(10-10) LaNi2Ga surface (space group P6_3/mmc), 3.6 Å thick / PBEsol+DMFT / largest long-lived d-shell local moment in the paramagnetic state: 0.038 μB / maximum short-time (τ = 0) d-shell moment: 0.993 μB / QP mass enhancement: 1.154
SrCaRuCuO6 (space group R3) / PBEsol+DMFT / largest long-lived d-shell local moment in the paramagnetic state: 1.494 μB / maximum short-time (τ = 0) d-shell moment: 2.173 μB
Co2PtNi (space group P4/mmm) / PBEsol+DMFT / largest long-lived d-shell local moment in the paramagnetic state: 1.361 μB / maximum short-time (τ = 0) d-shell moment: 1.809 μB
A15 V3Sn (space group Pm-3n), Pt dopant on a Sn site, substituted fraction x = 1/8 / PBEsol+DMFT / largest long-lived d-shell local moment in the paramagnetic state: 0.378 μB / maximum short-time (τ = 0) d-shell moment: 1.963 μB
(001) Ti5MoMn6 surface (space group Immm), 6.2 Å thick / PBEsol+DMFT / largest long-lived d-shell local moment in the paramagnetic state: 1.293 μB / maximum short-time (τ = 0) d-shell moment: 2.359 μB / QP mass enhancement: 1.943
MnIn2HfO6 (space group R3), neutral antisite Hf on the Mn sublattice, 40-site supercell / PBEsol+DMFT / largest long-lived d-shell local moment in the paramagnetic state: 4.841 μB / maximum short-time (τ = 0) d-shell moment: 4.857 μB
calcium titanate-type magnesium aluminate, Mn dopant on a Mg site, substituted fraction x = 1/6 / PBEsol+DMFT / largest long-lived d-shell local moment in the paramagnetic state: 4.834 μB / maximum short-time (τ = 0) d-shell moment: 4.850 μB
(010) TiWB2 surface (space group Pmc2_1), 4.5 Å thick / PBEsol+DMFT / largest long-lived d-shell local moment in the paramagnetic state: 0.072 μB / maximum short-time (τ = 0) d-shell moment: 1.556 μB / QP mass enhancement: 1.041
Fe3CoPtNi3 (space group Fmmm), Cu dopant on a Ni site (site 1 of 3), Cu doping level: 16.7% / PBEsol+DMFT / largest long-lived d-shell local moment in the paramagnetic state: 2.360 μB / maximum short-time (τ = 0) d-shell moment: 2.655 μB
PbMn2O6 (space group P-31m) / PBEsol+DMFT (remark: not the ground state) / largest long-lived d-shell local moment in the paramagnetic state: 2.855 μB / maximum short-time (τ = 0) d-shell moment: 3.076 μB
Mg2RhCoSb2 (space group C2/c) / PBEsol+DMFT / largest long-lived d-shell local moment in the paramagnetic state: 0.626 μB / maximum short-time (τ = 0) d-shell moment: 1.440 μB
(10-10) Y3MnAl3Si2 surface (space group P-62m), 5.9 Å thick / PBEsol+DMFT (remark: not the ground state) / largest long-lived d-shell local moment in the paramagnetic state: 2.685 μB / maximum short-time (τ = 0) d-shell moment: 3.025 μB
MnGa2 (space group P4/mmm) / PBEsol+DMFT / largest long-lived d-shell local moment in the paramagnetic state: 1.514 μB / maximum short-time (τ = 0) d-shell moment: 2.411 μB
Ru2NiCu (space group P4/mmm) / PBEsol+DMFT / largest long-lived d-shell local moment in the paramagnetic state: 0.261 μB / maximum short-time (τ = 0) d-shell moment: 1.591 μB
(110) IrCoPtAl surface (space group P4mm), 3.9 Å thick / PBEsol+DMFT / largest long-lived d-shell local moment in the paramagnetic state: 1.657 μB / maximum short-time (τ = 0) d-shell moment: 1.911 μB / QP mass enhancement: 5.901
LaCoC2 (space group Amm2), Ni substituting for Co, 1 in 8 / PBEsol+DMFT / largest long-lived d-shell local moment in the paramagnetic state: 0.154 μB / maximum short-time (τ = 0) d-shell moment: 1.445 μB
NaPdO6I (space group P312) / PBEsol+DMFT / largest long-lived d-shell local moment in the paramagnetic state: 0.000 μB / maximum short-time (τ = 0) d-shell moment: 1.105 μB
V5Mo4 (space group I4/mmm), neutral antisite Mo on the vanadium sublattice (next to 4 Mo and 4 V), 27-site supercell / PBEsol+DMFT / largest long-lived d-shell local moment in the paramagnetic state: 0.198 μB / maximum short-time (τ = 0) d-shell moment: 1.862 μB
Y6MnAs2 (space group P-62m), (10-10) surface, 20.2 Å film / PBEsol+DMFT / largest long-lived d-shell local moment in the paramagnetic state: 1.835 μB / maximum short-time (τ = 0) d-shell moment: 2.808 μB / QP mass enhancement: 1.365
V3Co (space group Pm-3n) / PBEsol+DMFT / largest long-lived d-shell local moment in the paramagnetic state: 0.148 μB / maximum short-time (τ = 0) d-shell moment: 1.872 μB / QP mass enhancement: 1.314
MoVSe3Te (space group P3m1), Bi dopant on a vanadium site, substituted fraction x = 1/4 / PBEsol+DMFT / largest long-lived d-shell local moment in the paramagnetic state: 0.694 μB / maximum short-time (τ = 0) d-shell moment: 1.956 μB
(010) IrPdSi2 surface (space group Pmc2_1), 6.1 Å thick / PBEsol+DMFT / largest long-lived d-shell local moment in the paramagnetic state: 0.005 μB / maximum short-time (τ = 0) d-shell moment: 0.700 μB / QP mass enhancement: 1.006
AgNiPtO4 (space group Imma) / PBEsol+DMFT / largest long-lived d-shell local moment in the paramagnetic state: 1.504 μB / maximum short-time (τ = 0) d-shell moment: 1.693 μB
(010) Ti2WCo3Ge3 surface (space group Amm2), 10.5 Å thick / PBEsol+DMFT / largest long-lived d-shell local moment in the paramagnetic state: 0.676 μB / maximum short-time (τ = 0) d-shell moment: 1.624 μB / QP mass enhancement: 1.534
CaCuO2 (space group Cmcm) / PBEsol+DMFT / largest long-lived d-shell local moment in the paramagnetic state: 0.793 μB / maximum short-time (τ = 0) d-shell moment: 0.921 μB
(110) Fe2Co surface (space group I4/mmm), 5.9 Å thick / PBEsol+DMFT / largest long-lived d-shell local moment in the paramagnetic state: 2.569 μB / maximum short-time (τ = 0) d-shell moment: 2.776 μB
Mn3GaN (space group Pm-3m), Fe substituting for Ga, 1 in 7 / PBEsol+DMFT / largest long-lived d-shell local moment in the paramagnetic state: 2.102 μB / maximum short-time (τ = 0) d-shell moment: 2.591 μB
WMo3Se4Te4 (space group Pmm2), Fe dopant on a Mo site (site 3 of 3), substituted fraction x = 1/6 / PBEsol+DMFT / largest long-lived d-shell local moment in the paramagnetic state: 0.213 μB / maximum short-time (τ = 0) d-shell moment: 1.787 μB
SrRuO3 (space group Imma) / PBEsol+DMFT / largest long-lived d-shell local moment in the paramagnetic state: 1.204 μB / maximum short-time (τ = 0) d-shell moment: 1.851 μB / QP mass enhancement: 2.526
BaMnRhP2 (space group I-4m2), neutral P vacancy, 25-atom cell / PBEsol+DMFT / largest long-lived d-shell local moment in the paramagnetic state: 2.933 μB / maximum short-time (τ = 0) d-shell moment: 3.214 μB
cubic perovskite BaNbO3 (space group Pm-3m), Ti dopant on a Nb site, Ti doping level: 25% / PBEsol+DMFT / largest long-lived d-shell local moment in the paramagnetic state: 0.231 μB / maximum short-time (τ = 0) d-shell moment: 1.476 μB
NbSeI3 (space group C2/c) / PBEsol+DMFT / largest long-lived d-shell local moment in the paramagnetic state: 0.017 μB / maximum short-time (τ = 0) d-shell moment: 1.640 μB